Simulation summary

According to rev-vdW-DF2, a neutral molybdenum vacancy defect in α-MoTe₂ (Mo-rich limit, 24-atom supercell) has a formation energy of 3.04 eV.
At the GGA-PBEsol level, a neutral titanium vacancy defect in a sheet of ordered Hf₀.₅Ti₀.₅Te₂ (pure-element reservoirs, 36-atom supercell) (remark: doubtful) shows a formation energy of 3.96 eV.
According to GGA-PBEsol, a neutral aluminum vacancy defect in Ga₅AlN₆ (space group P3m1) (pure-element reservoirs, 48-atom supercell) (remark: doubtful) has a formation energy of 9.03 eV.
According to revTPSS, a neutral lanthanum vacancy defect in LaSbTe (space group P4/nmm) (pure-element reservoirs, 24-atom supercell) (remark: doubtful: it includes the strain energy of another functional's geometry) has a formation energy of 6.14 eV.
According to PET-OMat-S (machine-learned potential), a neutral barium vacancy defect in double perovskite Ba₂CaOsO₆ (pure-element reservoirs, 30-atom supercell) has a formation energy of 5.39 eV.
According to GGA-PBEsol, a neutral native nitrogen interstitial in willemite-II Si₃N₄ (Si-rich limit, 28-atom supercell) has a formation energy of 6.72 eV.
At the PET-OMAD-S (machine-learned potential) level, a neutral strontium antisite on the aluminum site (5-fold site) in SrGa₂Al₂ (space group Imm2) (pure-element reservoirs, 25-atom supercell) shows a formation energy of 2.03 eV.
According to WC, a neutral carbon interstitial defect in body-centered cubic Li (pure-element reservoirs, 54-atom supercell) has a formation energy of 1.72 eV.
At the PBE+D3(BJ) level, a neutral Ga vacancy in CsGaS2-mC16 (space group C2/c) (32-atom cell, from the pure elements) (remark: doubtful: it includes the strain energy of another functional's geometry) shows a formation energy of 4.28 eV.
According to GGA-PBEsol, a neutral nitrogen interstitial defect in Nb (space group I4/mmm) (in-plane strain: +1.5% biaxial, plane: (001), cell size: 32 atoms, μ_i = μ_i(pure element)) has a formation energy of -2.91 eV.
According to GGA-PBEsol, a neutral aluminum vacancy defect in ScAlO₃ (space group R32) (pure-element reservoirs, 40-atom supercell) has a formation energy of 11.91 eV.
At the SevenNet-0 (machine-learned potential) level, a neutral native selenium interstitial in CdHgSSe (space group P3m1) (pure-element reservoirs, 36-atom supercell) shows a formation energy of 1.05 eV.
According to PET-OMat-S (machine-learned potential), a neutral zinc vacancy defect (site 1 of 4) in ordered ZnS₀.₇₅Se₀.₂₅ (space group P3m1) (pure-element reservoirs, 32-atom supercell) has a formation energy of 3.69 eV.
According to PET-OMat-S (machine-learned potential), a neutral arsenic vacancy defect (site 3 of 8) in As₄P (space group Cm) (P-rich limit, 30-atom supercell) (remark: doubtful: it includes the strain energy of another functional's geometry) has a formation energy of 0.88 eV.
According to AM05, a neutral native nitrogen interstitial in rock-salt ScN (space group Fm-3m) (Sc-rich limit, 32-atom supercell) (remark: doubtful: it includes the strain energy of another functional's geometry) has a formation energy of 7.80 eV.
According to GGA-PBE, a neutral N-on-Ge antisite in GeSi2N4 (space group Cc) (28-atom cell, from the pure elements) has a formation energy of 6.86 eV.
According to r²SCAN, a neutral germanium vacancy defect (site 3 of 3) in triclinic CaGe₂O₅ (pure-element reservoirs, 32-atom supercell) has a formation energy of 11.87 eV.
According to revPBE+D3(BJ), a neutral selenium vacancy defect (site 1 of 3) in ordered SnS₀.₅Se₁.₅ (space group P3m1) (pure-element reservoirs, 24-atom supercell) (remark: doubtful: it includes the strain energy of another functional's geometry) has a formation energy of 1.59 eV.
According to optB88-vdW, a neutral oxygen vacancy defect (site 3 of 3) in NbTi₃O₈ (space group Cmmm) (pure-element reservoirs, 24-atom supercell) (remark: doubtful: it includes the strain energy of another functional's geometry) has a formation energy of 6.03 eV.
According to GGA-PBE, a neutral tin antisite on the iridium site in IrSn (space group P-3m1) (Ir-rich limit, 36-atom supercell) (remark: doubtful) has a formation energy of 1.92 eV.
According to r²SCAN, a neutral aluminum vacancy defect in Nb₆AlSiC₄ (space group P-6m2) (pure-element reservoirs, 48-atom supercell) has a formation energy of 2.89 eV.
At the BLYP level, a neutral oxygen vacancy defect (next to 2 Ru) in Sr₂TiRuO₆ (space group P4/mmm) (pure-element reservoirs, 30-atom supercell) (remark: doubtful: it includes the strain energy of another functional's geometry) shows a formation energy of 3.91 eV.
According to r²SCAN, a neutral Ru-on-Te antisite in RuTe2 (space group Pa-3) (24-atom cell, Te-rich) has a formation energy of 4.61 eV.
According to PW91, a neutral antimony vacancy defect (site 3 of 3) in In₃GaAl₂Sb₆ (space group P-4m2) (pure-element reservoirs, 24-atom supercell) (remark: doubtful: it includes the strain energy of another functional's geometry) has a formation energy of 2.04 eV.